Calculated properties

* tetragonal Hf1 O4 Sn1 in I4₁/a, No. 88: BEEF-vdW (remark: doubtful: the cell and its end members may not have kept one structure) mixing enthalpy with respect to P42/nmc HfO₂ and P42/nmc SnO₂ -18.55 meV per atom